ScRu3C (Pm-3m): calculated and measured properties

Lattice constant a: lab: 4.031 Å (filled Cu3Au type, slightly carbon-deficient ScRu3C1-x, in equilibrium with Ru and C) | calculated: PBE 4.076 Å; r2SCAN 4.056 Å